Crystal & Space group & Case & Method & Remark & Result \\
\hline
wurtzite GaN & P63mc & In on Ga's site next to interstitial F, charge -1, Cs symmetry, local vibrational mode: the 2nd highest of 7 found about its light atoms, mostly of atoms other than the defect's F & r2SCAN & further local modes may be missing & harmonic wavenumber shift Δν for ¹⁵N-for-¹⁴N substitution at one nitrogen atom 2.33 Å from the defect's fluorine -19.9 cm-1 \\
α-quartz GeO2 & - & Si at the Ge position, charge 0, C2 symmetry, local vibrational mode: the 7th highest of 10, in a phonon gap & r2SCAN & its lab check passed, but had no case like this; may lie within the host's longitudinal optical band & Δω_harm (²⁸Si→³⁰Si at defect Si) -6.7 cm-1 \\
ferroelectric orthorhombic HfO2 & - & O–Si complex (O_i–Si_Hf), charge -2, at a 3-fold site of O, C1 symmetry, local vibrational mode: the 3rd highest of 3 found about its light atoms & r2SCAN & its lab check passed, but had no case like this; may lie within the host's longitudinal optical band & Δω_harm (²⁸Si→³⁰Si at defect Si) -5.9 cm-1; harmonic ¹⁶O → ¹⁸O isotope shift for the defect O atom -3.6 cm-1 \\